Calculated properties

compound  symmetry  case  lab value  functional  remark  formation energy [eV/atom]
NbWSeSTe₂  P3m1  1 + 1 superlattice  -  PBE+D3(BJ)  -  -0.54
ordered In₀.₅Ga₀.₅Sb₀.₂₅As₀.₇₅  R3m  -  -  SevenNet-0+D3(BJ) (machine-learned potential)  -  -0.16
ZnSnO₂  P4mm  3 + 3 superlattice  -  LDA  -  -1.42
PdBrCl  P2/c  2 + 2 superlattice  -  rev-vdW-DF2  -  -0.53
AgCuIn₂Se₂S₂  P4̄  2 + 2 superlattice  -  AM05  -  -0.39
BiSbSeTe₂  -  2D sheet  -  PBE+D3(BJ)  -  -0.16
Ti₅Nb  Cm  -  -  MS2  doubtful: it includes the strain energy of another functional's geometry  0.05
Cs₂CdPbBr₃Cl₃  R3̄m  2 + 2 superlattice  -  PET-OMAD-S (machine-learned potential)  -  -1.46
Cu₂MnSnSe₂S₂  Fmm2  1 + 1 superlattice  -  RPBE  doubtful: it includes the strain energy of another functional's geometry  -0.34
Cu₂Co₂N  P4/mmm  -  -  rSCAN  doubtful: it includes the strain energy of another functional's geometry  0.29
Na₂SiO₃  Cmc2₁  -  formation enthalpy -1561.5 kJ/mol (orthorhombic, 298 K)  PBE+D3  -  -2.47
chalcopyrite AgAlS2  I-42d  -  -  PBEsol  -  -0.76
ordered W₀.₅Mo₀.₅Se₂  P6̄m2  -  -  LDA  -  -0.67
Li₄GaBSb₂  R3̄m  2 + 2 superlattice  -  PET-OMat-S (machine-learned potential)  -  0.01
HfGeO₄  Cmmm  -  -  PBEsol  -  -2.65
Al₂B₂N₂AsP  P6̄m2  1 + 1 superlattice  -  PET-OMat-S+D3(BJ) (machine-learned potential)  -  -0.31
Zn4TeSeS2  Cm  1 + 1 superlattice  -  SevenNet-l3i5 (machine-learned potential)  -  -0.65
MgTlH₃  Pm3̄m  -  -  LDA  doubtful: it includes the strain energy of another functional's geometry  0.07
ordered Ba₀.₅Sr₀.₅PtP  P3̄m1  -  -  PBE  doubtful: it includes the strain energy of another functional's geometry  -1.04
ordered HfSTe₀.₅Se₀.₅  Cm  1 + 1 superlattice  -  r2SCAN+D3(BJ)  -  -1.57
NiAgCu₂  I4/mmm  -  -  r2SCAN  doubtful: it includes the strain energy of another functional's geometry  0.16
Li₂MgGeO₄  C2/m  -  -  PBEsol  -  -2.21
SbNbC₂  P6₃mc  -  -  vdW-DF2  doubtful: it includes the strain energy of another functional's geometry  0.58
V₂CAs MAX phase  -  -  -  r2SCAN  -  -0.65
ordered Cd₀.₅Zn₀.₂₅Hg₀.₂₅Se₀.₅Te₀.₅  Pc  2 + 2 superlattice  -  PBE  -  -0.46
In3Ga3P2As2Sb2  Pmm2  1 + 1 superlattice  -  PET-MAD-S 1.6+D3(BJ) (machine-learned potential)  -  -0.29
ordered SrPd₂AsSb₀.₅P₀.₅  P4mm  1 + 1 superlattice  -  MACE-MPA-0 (machine-learned potential)  -  -0.77
CsKNa2Au4  Pmmm  3 + 3 superlattice  -  PBE  -  -0.25
CuNbO₃  R3̄c  -  -  LDA  -  -2.26
B₂AsSb  R3m  -  -  revPBE  doubtful: it includes the strain energy of another functional's geometry  0.26
ordered Hf₀.₅Zr₀.₅WN₂  P3̄m1  1 + 1 superlattice  -  PBE  -  -0.77
In₄N₂SbAs  Pmm2  1 + 1 superlattice  -  MACE-MPA-0 (machine-learned potential)  -  0.13